First-principles data

Within r²SCAN+rVV10, monolayer NbOCl2 in the NbOI2 structure (-2% along the metal-oxygen chain axis, halogen-bridged axis held at its value, relaxed from the polar configuration) (remark: not checked against measurements; it has no polar well) is found to have a lattice vector length along the metal-oxygen chain axis of 3.788 Å, a repeat distance along the halogen-bridged axis of 6.680 Å, a thickness from atomic positions (z_max − z_min) of 3.91 Å, a metal pairing distortion, long minus short metal–metal distance across the halide bridges of 0.833 Å, a 2D stress component parallel to the metal–oxygen chains, tensile positive of -2.75 N/m and a 2D stress along the halide-bridging axis, tensile taken as positive of -0.07 N/m.

Within DFT-r2SCAN, an NbOI2-type monolayer of NbOFCl (F above, Cl below) (initialized with a polar distortion and relaxed) (remark: not checked against measurements; another form is lower than the polar one) is found to have a lattice vector length along the metal-oxygen chain axis of 3.850 Å, a repeat distance along the halogen-bridged axis of 6.358 Å, a thickness from atomic positions (z_max − z_min) of 3.50 Å, a metal pairing distortion, long minus short metal–metal distance across the halide bridges of 0.704 Å, an in-plane component of the 2D polarization of 133 pC/m and a ΔV (vacuum above minus vacuum below) of -0.942 V.

Within DFT-r2SCAN, an NbOI2-type monolayer of TaOClI (Cl above, I below) (relaxed from a polar start) (remark: not checked against measurements; it has no polar well) is found to have a lattice vector length along the metal-oxygen chain axis of 3.855 Å, a repeat distance along the halogen-bridged axis of 7.122 Å, a thickness from atomic positions (z_max − z_min) of 4.26 Å, a metal pairing distortion, long minus short metal–metal distance across the halide bridges of 1.133 Å and a ΔV (vacuum above minus vacuum below) of -1.034 V.